DFT results

Calculations on a neutral vacant silicon site (site 2 of 3) in monoclinic ordered Ge1.5Si1.5N4 (space group Pm, #6) (28-site supercell, all Δμ = 0 relative to the elemental phases) with DFT (PBE) (remark: doubtful: it includes the strain energy of another functional's geometry) yield a formation enthalpy of 10.74 eV. Calculations on a (11-20) slab of rhombohedral B2 N1 P1 (space group R3m, #160) (slab thickness = 8.7 Å) with revPBE yield an E_vac − E_VBM of 4.74 eV. Calculations on a neutral vacant silicon site (next to 4 Si) in trigonal C1 Si3 Sn2 (space group P3m1, #156) (24-atom simulation cell) with DFT (PBEsol) yield a mean radial shift ⟨Δr⟩ of the defect's first neighbours (negative if inward) of -0.581 Å and a displacement d_max of the most displaced host atom of 2.000 Å. Calculations on a neutral Mg interstitial in CaMgC4 (space group Cm) (24-atom cell, from the pure elements) with DFT (PBEsol) (remark: doubtful: it includes the strain energy of another functional's geometry) yield a formation enthalpy of 1.08 eV. With HSEsol, we obtain for a (010) slab of monoclinic Cd2 Hg3 Se2 Te3 (space group Cm, #8) (slab thickness = 6.9 Å) an E_vac − E_VBM of 5.72 eV. Calculations on a neutral vacant selenium site in a sheet of S1 Se1 W1 (36-atom simulation cell, biaxially strained in-plane by -1%) with r2SCAN+rVV10 (remark: doubtful) yield an EA of 3.97 eV. Calculations on Bi2SbAsS4I4 (space group Pm) with PBE+D3(BJ) yield a CBM effective mass of 0.34 m₀. With PET-OMAD-S (machine-learned potential), we obtain for orthorhombic Ge3 Pd1 Pt5 (space group Amm2, #38) an enthalpy of formation of -0.41 eV atom⁻¹.